DFT results

Crystal & Space group & System & Functional & Result \\
\hline
Hg₂ZnS₂Se & P3m1, no. 156 & -3% uniaxial strain along [1-100] & PBE & lowest optical phonon at the zone centre (negative if imaginary) 22.02 cm⁻¹ \\
TiS & P63/mmc & +3% uniaxial strain along [11-20], other dimensions held & PBEsol & lowest optical phonon at the zone centre (negative if imaginary) 240.9 cm⁻¹ \\
ordered W₀.₅Mo₀.₅O₃ & Amm2, no. 38 & +1% biaxial strain in the (001) plane & PBEsol & lowest optical phonon at the zone centre (negative if imaginary) -127.0 cm⁻¹ \\
double perovskite Sr₂AlSbO₆ & - & - & PBE & lowest optical phonon at the zone centre (negative if imaginary) -90.15 cm⁻¹; mean electronic relative permittivity 4.000; long-wavelength refractive index (mean over directions) 2.000; birefringence (extraordinary less ordinary index) 0.000 \\
GaAl2As3 & Cc & - & PBEsol & lowest optical phonon at the zone centre (negative if imaginary) 62.38 cm⁻¹ \\
ordered In₀.₂₅Ga₀.₂₅Al₀.₅N & P3m1, no. 156 & +2% uniaxial strain along [0001] & PBE & lowest optical phonon at the zone centre (negative if imaginary) 83.61 cm⁻¹ \\
rutile SnO₂ & - & +1.5% uniaxial strain along [100] & PW91 & lowest optical phonon at the zone centre (negative if imaginary) 114.7 cm⁻¹ \\
ZnSiN2 & R3m & - & PBE & lowest optical phonon at the zone centre (negative if imaginary) 165.1 cm⁻¹ \\